First-principles data

Crystal & Space group & Functional & Remark & Result \\
\hline
Ba3Au & Pnma & DFT-r2SCAN & - & principal EFG component V$_{zz}$ at the Au site 20.1 ×10²¹ V/m²; asymmetry parameter η of the Au EFG tensor 0.20; magnitude of the Au quadrupole coupling constant 265 MHz; maximum gold nuclear quadrupole resonance (NQR) frequency 133 MHz \\
Si$_3$Ge (112) [diamond structure (110)] with a lead selenide (110) overlayer & - & r2SCAN+rVV10 with HSE06 band edges & this method missed its lab check & valence band offset ΔE$_v$ (positive if lower in Si$_3$Ge) -0.16 eV; conduction band offset ΔE$_c$ (positive if lower in Si$_3$Ge) -0.83 eV \\